First-principles data

- tetragonal SrNiPdP2 (strontium nickel palladium phosphide) in I-4m2, #119: r²SCAN ω_p 4.62 eV, rms Fermi velocity ⟨v_F²⟩^(1/2) 5.67 ×10⁵ m/s, ρ_0λ product 13.2 ×10⁻¹⁶ Ω m², ħω_p,min 4.22 eV, highest plasma frequency ω_p in any direction 5.34 eV, electrical resistivity times electron mean free path (ρ·λ) for transport along the best axis 10.5 ×10⁻¹⁶ Ω m²
- rhombohedral Cm6ZrO12 in R-3, #148: r²SCAN ω_p 0.64 eV, rms Fermi velocity ⟨v_F²⟩^(1/2) 0.86 ×10⁵ m/s, ρ_0λ product 110 ×10⁻¹⁶ Ω m², ħω_p,min 0.59 eV, highest plasma frequency ω_p in any direction 0.67 eV, electrical resistivity times electron mean free path (ρ·λ) for transport along the best axis 105 ×10⁻¹⁶ Ω m²
- Ti4V2C3As3 in C2/c: r²SCAN ω_p 2.60 eV, rms Fermi velocity ⟨v_F²⟩^(1/2) 2.52 ×10⁵ m/s, ρ_0λ product 19.6 ×10⁻¹⁶ Ω m², ħω_p,min 2.47 eV, highest plasma frequency ω_p in any direction 2.78 eV, electrical resistivity times electron mean free path (ρ·λ) for transport along the best axis 18.2 ×10⁻¹⁶ Ω m²
- orthorhombic intermetallic Y4Ni3Pd in Pmm2, #25: r²SCAN ω_p 4.13 eV, rms Fermi velocity ⟨v_F²⟩^(1/2) 4.44 ×10⁵ m/s, ρ_0λ product 13.5 ×10⁻¹⁶ Ω m², ħω_p,min 2.89 eV, highest plasma frequency ω_p in any direction 4.95 eV, electrical resistivity times electron mean free path (ρ·λ) for transport along the best axis 9.59 ×10⁻¹⁶ Ω m²
- rhombohedral Mg2Fe3P (magnesium iron phosphide) in R-3m, #166: r²SCAN ω_p 2.60 eV, rms Fermi velocity ⟨v_F²⟩^(1/2) 2.26 ×10⁵ m/s, ρ_0λ product 17.9 ×10⁻¹⁶ Ω m², ħω_p,min 2.36 eV, highest plasma frequency ω_p in any direction 2.71 eV, electrical resistivity times electron mean free path (ρ·λ) for transport along the best axis 15.9 ×10⁻¹⁶ Ω m²
- rhombohedral AsSc2Te in R3m, #160: r²SCAN ω_p 2.88 eV, rms Fermi velocity ⟨v_F²⟩^(1/2) 3.54 ×10⁵ m/s, ρ_0λ product 21.9 ×10⁻¹⁶ Ω m², ħω_p,min 1.36 eV, highest plasma frequency ω_p in any direction 3.39 eV, electrical resistivity times electron mean free path (ρ·λ) for transport along the best axis 16.2 ×10⁻¹⁶ Ω m²
- monoclinic intermetallic Hf4Ni2Al5 in P2/m, #10: r²SCAN ω_p 3.40 eV, rms Fermi velocity ⟨v_F²⟩^(1/2) 4.42 ×10⁵ m/s, ρ_0λ product 19.8 ×10⁻¹⁶ Ω m², ħω_p,min 2.71 eV, highest plasma frequency ω_p in any direction 4.21 eV, electrical resistivity times electron mean free path (ρ·λ) for transport along the best axis 13.7 ×10⁻¹⁶ Ω m²
- orthorhombic HfCoSi (hafnium cobalt silicide) in Pnma, #62: r²SCAN ω_p 1.83 eV, rms Fermi velocity ⟨v_F²⟩^(1/2) 2.12 ×10⁵ m/s, ρ_0λ product 33.5 ×10⁻¹⁶ Ω m², ħω_p,min 1.79 eV, highest plasma frequency ω_p in any direction 1.88 eV, electrical resistivity times electron mean free path (ρ·λ) for transport along the best axis 31.0 ×10⁻¹⁶ Ω m²
- ScCrCo2Sb2 in Pmn21: r²SCAN ω_p 2.39 eV, rms Fermi velocity ⟨v_F²⟩^(1/2) 2.86 ×10⁵ m/s, ρ_0λ product 27.6 ×10⁻¹⁶ Ω m², ħω_p,min 1.73 eV, highest plasma frequency ω_p in any direction 2.79 eV, electrical resistivity times electron mean free path (ρ·λ) for transport along the best axis 17.5 ×10⁻¹⁶ Ω m²
- tetragonal Mn4Ir2GaSi (manganese iridium gallium silicide) in P-4m2, #115: r²SCAN ω_p 3.04 eV, rms Fermi velocity ⟨v_F²⟩^(1/2) 4.79 ×10⁵ m/s, ρ_0λ product 26.1 ×10⁻¹⁶ Ω m², ħω_p,min 2.80 eV, highest plasma frequency ω_p in any direction 3.16 eV, electrical resistivity times electron mean free path (ρ·λ) for transport along the best axis 24.7 ×10⁻¹⁶ Ω m²
- tetragonal Ir2LaO2P2Y in P4mm, #99: r²SCAN ω_p 3.42 eV, rms Fermi velocity ⟨v_F²⟩^(1/2) 5.54 ×10⁵ m/s, ρ_0λ product 23.5 ×10⁻¹⁶ Ω m², ħω_p,min 0.57 eV, highest plasma frequency ω_p in any direction 4.17 eV, electrical resistivity times electron mean free path (ρ·λ) for transport along the best axis 15.9 ×10⁻¹⁶ Ω m²
- hexagonal intermetallic Mg5Ga5Sn in P-6m2, #187: r²SCAN ω_p 4.68 eV, rms Fermi velocity ⟨v_F²⟩^(1/2) 8.06 ×10⁵ m/s, ρ_0λ product 20.0 ×10⁻¹⁶ Ω m², ħω_p,min 4.18 eV, highest plasma frequency ω_p in any direction 4.91 eV, electrical resistivity times electron mean free path (ρ·λ) for transport along the best axis 18.8 ×10⁻¹⁶ Ω m²